{"compound": "gaseous Mg(NEtMe)2⁻", "system": "doublet, anion of: bis(ethylmethylamido)magnesium", "method": "ωB97X-D3(BJ)", "Mg–N distance (center to ligand) [Å]": 1.988, "angle between two Mg–N bonds [°]": 122}